DFT results

a (100)-oriented CuK₃O₂ surface [I4/mmm] was studied in r²SCAN+rVV10, where its E_vac − E_VBM (slab's XC functional) equals 2.98 eV and its electron affinity calculated with the slab's functional equals 1.36 eV.
Within HSE06+D3, AlTl₂Se₂Br [I4̄m2] is found to have a theoretical band gap Eg of 1.77 eV.
Within DFT (r2SCAN), Rb2Li3InS4 [P4222] is found to have a density of 3.07 g/cc, an E_compound − E_competing phases of -27 meV atom⁻¹ and a cohesive energy per atom of 3.43 eV/atom.
Within r²SCAN+rVV10, a (0001)-oriented RuRa₂H₆ surface [P6₃mc] is found to have a surface formation energy of 0.41 J m-2.
BaLiSb [Pnma] was studied in r²SCAN+rVV10, where its density equals 4.83 g/cc, its E_compound − E_competing phases equals 5 meV atom⁻¹ and its cohesive energy per atom equals 3.36 eV/atom.
Within hybrid DFT (HSE06), Sr2OsH6 [Fm-3m] is found to have a theoretical band gap Eg of 3.68 eV.
Al₂Ga₄La₃Sr [Pmmn] was studied in DFT (r2SCAN), where its magnetic moment per atom equals 0.00 Bohr magnetons per atom.
KH₄F₅ [I4̄2m] was studied in r²SCAN+rVV10, where its formation energy from the elements equals -2.00 eV/atom.
C: diamond with 3 C removed, in charge state −1, structure 0a1ef9 was studied in PBEsol, where its total energy change from the initial state equals 2.02 eV.
cubic Laves phase Rh₂Sr was studied in DFT (r2SCAN), where its volume equals 19.0 Å³/atom.
Within DFT (r2SCAN), ZnCs₂O₂ [Ibam] is found to have a theoretical Eg (direct) of 2.61 eV.
Within r²SCAN+rVV10, NiS2 [Fd-3m] is found to have a theoretical band gap Eg of 0.00 eV. When NiS2 (Pa-3) is measured, the band gap is 0.27 eV.